DFT results

1. Sn2AsSe [R-3m, No. 166]: r2SCAN+rVV10 states at Fermi level with spin-orbit coupling 0.52 per eV per atom
2. Tl2HgPuCl6 [R3, No. 146]: r2SCAN+U nearest neighbours (Pu–Cl) 2.61 Å, nearest neighbours (Tl–Cl) 3.19 Å, nearest neighbours (Tl–Hg) 3.51 Å
3. YPdSn [P-62m, No. 189]: r2SCAN colour CIELAB (L*) 71, colour CIELAB (a*) 2, colour CIELAB (b*) -2, colour CIELAB (C*) 3
4. V2Pd4Pt3 [C2/m]: r2SCAN net magnetic moment 0.00 μB per atom
5. Li2Sc2PdPtAl2 [P-4m2, No. 115]: r2SCAN quadrupole coupling size (Pd) 20.9 MHz, highest NQR line (Pd) 6.27 MHz, field gradient Vzz (Al) 0.28 ×10²¹ V/m², field gradient's asymmetry (Al) 0.80, quadrupole coupling size (Al) 1.00 MHz, highest NQR line (Al) 0.274 MHz
6. Ni2Zn [P-3m1, No. 164]: r2SCAN states at the Fermi level per eV per atom of its element (Ni 3d) 0.57, states at the Fermi level per eV per atom of its element (Zn 3d) 0.011
7. La5Sn2N2 [P4/mmm, No. 123]: r2SCAN+rVV10 colour CIELAB (L*) 71, colour CIELAB (a*) 0.00, colour CIELAB (b*) 1, colour CIELAB (C*) 1
8. Cs2Na2ThSe4 [C2/m, No. 12]: r2SCAN+rVV10 shifted to the HSE06 gap refractive index at 589 nm (at 11° from c) 2.21, refractive index at 589 nm (at 31° from a) 2.31, refractive index at 589 nm (along b) 2.33
9. V4Pt2CN [P-3m1]: r2SCAN calculated band gap 0.00 eV
10. Pd5Al2Si [Pbam, No. 55]: r2SCAN resistivity times mean free path along worst axis 18.5 ×10⁻¹⁶ Ω m²
11. Sc4NiRh2Ga [R-3m, No. 166]: r2SCAN nearest neighbours (Sc–Ni) 2.72 Å, nearest neighbours (Sc–Rh) 2.73 Å, nearest neighbours (Sc–Ga) 2.83 Å
12. LaHfGe3 [P63/mmc]: r2SCAN bulk modulus 96 GPa